Simulation summary

r2SCAN+rVV10 predicts that Ni4 Pt8 Ta3 V1 in I222, No. 23 has a D(E) averaged from about 0.4 eV below to about 0.4 eV above EF of 0.575 states/eV per atom, a spin polarization near the Fermi level of 18.30 % and a largest local magnetic moment (spin contribution) of 1.332 Bohr magnetons.

optB88-vdW predicts that Ca1 Cu1 Mg1 in P4/nmm, No. 129 has a D(E) averaged from about 0.4 eV below to about 0.4 eV above EF of 0.585 states/eV per atom.

PBEsol gives Se substituting for Te in Nb3Te in Pm-3n (1 in 8) a D(E) averaged from about 0.4 eV below to about 0.4 eV above EF of 0.520 states/eV per atom.

HSE06 predicts that Fe2 Mo1 V5 in I4/mmm, No. 139 has a D(E) averaged from about 0.4 eV below to about 0.4 eV above EF of 0.404 states/eV per atom.

r2SCAN+D3(BJ)-ATM gives As2 In4 N1 P1 in P-42m, No. 111 a D(E) averaged from about 0.4 eV below to about 0.4 eV above EF of 0.133 states/eV per atom.

v2-sregTM predicts that phi-AgIn2 in I4/mcm, No. 140 (remark: doubtful) has a D(E) averaged from about 0.4 eV below to about 0.4 eV above EF of 0.365 states/eV per atom.

PBEsol predicts that a Sr(Ca) center in Ca1 Rh3 Sn2 in P6mm, No. 183 (1 in every 6 substituted) has a D(E) averaged from about 0.4 eV below to about 0.4 eV above EF of 0.530 states/eV per atom.

MGGAC predicts that a Pd(Ag) center (next to 10 Ag and 2 As) in Ag8 As1 in I4/mmm, No. 139 (1 in every 24 substituted) has a D(E) averaged from about 0.4 eV below to about 0.4 eV above EF of 0.297 states/eV per atom.

r2SCAN predicts that Al2 Cd1 Ir1 in Cmcm, No. 63 has a D(E) averaged from about 0.4 eV below to about 0.4 eV above EF of 0.316 states/eV per atom.

r2SCAN+D3(BJ)-ATM gives a Cu(Ag) center in Ag2 La1 Pd4 in I4/mmm, No. 139 (1 in every 8 substituted) a D(E) averaged from about 0.4 eV below to about 0.4 eV above EF of 0.368 states/eV per atom.

PBEsol+D3 predicts that a P(C) center (next to 4 Sn) in C1 Ge3 Si2 Sn2 in Cmm2, No. 35 (25% P-doped) has a D(E) averaged from about 0.4 eV below to about 0.4 eV above EF of 0.108 states/eV per atom.

PBEsol gives a V(Ga)^0 center (site 2 of 5) in Ca2 Ga7 Ge1 in P-4m2, No. 115 (periodic cell with 30 atoms) a D(E) averaged from about 0.4 eV below to about 0.4 eV above EF of 0.296 states/eV per atom.